DFT results

HSE gives RbPuTe4 (space group P4/nbm) a computed energy gap of 1.19 eV. r²SCAN predicts that Sc2FeCu (space group Fm-3m) has a computed energy gap of 0.00 eV. HSE gives Sc2Te (space group Immm) a computed energy gap of 0.00 eV. HSE predicts that Ba2PaVO6 (space group Fm-3m) has a computed energy gap of 2.62 eV. HSE gives V2Fe3Co4 (space group C2/m) a computed energy gap of 0.00 eV. HSE predicts that VIBr3 (space group Pmn21) has a computed energy gap of 1.60 eV. HSE gives CePrBr5 (space group P21/m) (remark: 4f levels left out) a computed energy gap of 0.76 eV. r2SCAN+rVV10 predicts that Cs3Sc2ZrTe6 (space group C2/m) has a computed energy gap of 0.00 eV. r²SCAN predicts that Ti2PSe (space group R3m) has a computed energy gap of 0.00 eV. HSE gives K4LaNb5O15 (space group C2/m) a computed energy gap of 0.00 eV. r²SCAN gives Zr2Co5GaB2 (space group P4/mbm) a computed energy gap of 0.00 eV. HSE gives Fe2NbTe3 (space group P21/m) a computed energy gap of 0.00 eV. r²SCAN gives Pd4Cu4Ag (space group P-1) a computed energy gap of 0.00 eV. HSE predicts that C17H13CuN3O6 (space group C2) has a computed energy gap of 3.51 eV. HSE predicts that Sr5O(PO4)3 (space group P63/m) has a computed energy gap of 3.28 eV. HSE predicts that KNiRhF5 (space group Imma) has a computed energy gap of 0.00 eV.